We ran DFT-PBEsol on NbZr2C in Cmcm (remark: without LO-TO splitting) and found that its highest zone-center phonon frequency is 508 cm⁻¹.
When Y2ZrO3 in I4/mmm is calculated with DFT-r2SCAN (remark: doubtful), the density of states within about 0.2 eV of the Fermi level is 0.292 states/eV per atom.